{"compound": "LuAl(BO3)2", "space_group": "R-3", "method": "DFT (r2SCAN)", "formation energy from the elements [eV atom⁻¹]": -3.1}
{"compound": "MnRu2Ga3", "space_group": "P4/mmm", "method": "DFT (r2SCAN)", "formation energy from the elements [eV atom⁻¹]": -0.3}
{"compound": "hexagonal Ta3Au2N2", "space_group": "P63/mmc", "method": "DFT (r2SCAN)", "formation energy from the elements [eV atom⁻¹]": -0.6}
{"compound": "hexagonal MgIn9", "space_group": "P-6m2", "method": "r2SCAN+rVV10", "formation energy from the elements [eV atom⁻¹]": 0.0}
{"compound": "SrBiO3", "space_group": "C2/m", "method": "DFT (r2SCAN)", "formation energy from the elements [eV atom⁻¹]": -2.0}
{"compound": "orthorhombic K2SnO3", "space_group": "Pnma", "method": "r2SCAN+rVV10", "formation energy from the elements [eV atom⁻¹]": -1.8}
{"compound": "Zr3Fe3SiP2", "space_group": "P-62m", "system": "no spin", "method": "DFT (r2SCAN)", "formation energy from the elements [eV atom⁻¹]": -0.8}
{"compound": "monoclinic CuMg8Ni15O24", "space_group": "Cm", "method": "hybrid DFT (HSE06)", "formation energy from the elements [eV atom⁻¹]": -1.9}
{"compound": "monoclinic YAl4C3N", "space_group": "C2/m", "method": "DFT (r2SCAN)", "formation energy from the elements [eV atom⁻¹]": -0.6}
{"compound": "KNaHgTe", "space_group": "F-43m", "method": "r2SCAN+rVV10", "formation energy from the elements [eV atom⁻¹]": -0.8}
{"compound": "triclinic CsCuHg2Si2Te6", "space_group": "P-1", "method": "r2SCAN+rVV10", "formation energy from the elements [eV atom⁻¹]": -0.3}
{"compound": "CsTbTeCl2", "space_group": "Pnma", "method": "r2SCAN+rVV10", "formation energy from the elements [eV atom⁻¹]": -2.3}
{"compound": "cubic ZnIn2Se4", "space_group": "Fd-3m", "method": "DFT (r2SCAN)", "formation energy from the elements [eV atom⁻¹]": -0.7}
{"compound": "monoclinic ordered Mn3Fe2Ge2.5Si0.5", "space_group": "Cm", "method": "DFT (r2SCAN)", "formation energy from the elements [eV atom⁻¹]": -0.1}
{"compound": "monoclinic NaLi3CdGe2TeSe6", "space_group": "Cc", "method": "r2SCAN+rVV10", "formation energy from the elements [eV atom⁻¹]": -0.8}
{"compound": "orthorhombic MgInO(PO4)", "space_group": "Pnma", "method": "r2SCAN+rVV10", "formation energy from the elements [eV atom⁻¹]": -2.5}
{"compound": "hexagonal ZrRe3N6", "space_group": "P63/mcm", "method": "DFT (r2SCAN)", "formation energy from the elements [eV atom⁻¹]": -0.5}
{"compound": "orthorhombic Li4BeAl6SiO8N4", "space_group": "Pmn21", "method": "r2SCAN+rVV10", "formation energy from the elements [eV atom⁻¹]": -2.5}
{"compound": "HfZr2Au2N2", "space_group": "R-3m", "method": "DFT (r2SCAN)", "formation energy from the elements [eV atom⁻¹]": -1.2}
{"compound": "rhombohedral HfRu8Si7", "space_group": "R-3m", "method": "DFT (r2SCAN)", "formation energy from the elements [eV atom⁻¹]": -0.7}
{"compound": "triclinic Sr5Ta6O20", "space_group": "P-1", "method": "DFT (r2SCAN)", "formation energy from the elements [eV atom⁻¹]": -3.3}
{"compound": "tetragonal Rh3PdIn4", "space_group": "I4/mmm", "method": "DFT (r2SCAN)", "formation energy from the elements [eV atom⁻¹]": -0.5}
{"compound": "cubic Sr2BiI", "space_group": "Fd-3m", "method": "r2SCAN+rVV10", "formation energy from the elements [eV atom⁻¹]": -1.5}
{"compound": "cubic ordered CdTe0.0625S0.9375", "space_group": "Im-3m", "method": "r2SCAN+rVV10", "formation energy from the elements [eV atom⁻¹]": -0.7}